Formula & Space group & Functional & Density [g/cc] & Energy above the convex hull of competing phases [meV atom⁻¹] & Cohesive energy [eV per atom] \\
\hline
MgCd2PI3 & Pm & r2SCAN+rVV10 & 4.46 & 60 & 2.44 \\
SrB$_{4}$S$_{7}$ & Pmn2$_{1}$, no. 31 & r2SCAN meta-GGA & 3.04 & 15 & 4.77 \\